Calculated properties

According to EAM (force field), D022 TiAl3 (space group I4/mmm) (-1.6% uniaxial strain along [110]) (remark: doubtful: it relaxed to a cell whose proportions differ from the given one's by over 8%; without LO-TO splitting) has a highest-frequency Γ mode without LO–TO splitting of 289 cm-1.
According to MEAM (force field), MnCo3 (space group P-6m2, No. 187) (remark: without LO-TO splitting) has a highest-frequency Γ mode without LO–TO splitting of 265 cm-1.
According to MACE-MPA-0 (machine-learned potential), a two-dimensional structure of AsSbSeTe2 (strained +1.5% along both in-plane axes) (remark: without LO-TO splitting) has a highest-frequency Γ mode without LO–TO splitting of 199 cm-1.
According to PBE, In3AlP2Sb2 (space group Amm2) (remark: without LO-TO splitting) has a highest-frequency Γ mode without LO–TO splitting of 338 cm-1.
At the EAM (force field) level, fct FePt (remark: without LO-TO splitting) shows a highest-frequency Γ mode without LO–TO splitting of 232 cm-1.
According to PBEsol, ThPt2 (space group Fd-3m, No. 227) (remark: without LO-TO splitting) has a highest-frequency Γ mode without LO–TO splitting of 221 cm-1.
At the PET-OMat-S (machine-learned potential) level, AlHf2NbO8 (space group I-4, No. 82) (remark: without LO-TO splitting) shows a highest-frequency Γ mode without LO–TO splitting of 781 cm-1.
At the PBE level, GaAl2P2As (space group Imm2, No. 44) (remark: without LO-TO splitting) shows a highest-frequency Γ mode without LO–TO splitting of 425 cm-1.
According to PBEsol, Cu2PbGeS4 (space group I-4) (+2.4% biaxial strain in the (001) plane, other dimensions held) (remark: without LO-TO splitting) has a highest-frequency Γ mode without LO–TO splitting of 319 cm-1.
According to PBEsol, InGaAl2Sb4 (space group Pmm2) (at 1 GPa) (remark: without LO-TO splitting) has a highest-frequency Γ mode without LO–TO splitting of 322 cm-1.
According to rev-vdW-DF2, a two-dimensional structure of W2SeTe3 (+3% in-plane uniaxial strain perpendicular to the shortest lattice vector) (remark: without LO-TO splitting) has a highest-frequency Γ mode without LO–TO splitting of 255 cm-1.
At the SevenNet-0 (machine-learned potential) level, Pb6SeS2Te3 (space group P31m, No. 157) (remark: without LO-TO splitting) shows a highest-frequency Γ mode without LO–TO splitting of 191 cm-1.